* thermal ALD of Mo on Mo(321) using Mo(N(CH3)2)4 and Si2H6, doses: 10 Pa for 2 s then 100 Pa for 10 s, with 5 s purges: a mean-field microkinetic model on r²SCAN+rVV10//rev-vdW-DF2 (worse than guessing on published processes) (remark: this model missed its lab check; every site acts as a step edge in the model; the model has no sink for the precursor's carbon, so any that stays limits growth; saturation is unsure, as dense layers rebuild the surface; no growth of Mo, with solid MoSi2 favoured; that may be false, as this functional puts deposition too far uphill) net areal density of Mo atoms added per cycle at 100 °C 0.00 atoms/nm², net areal density of Mo atoms added per cycle at 300 °C 0.00 atoms/nm², net areal density of Mo atoms added per cycle at 400 °C 0.00 atoms/nm²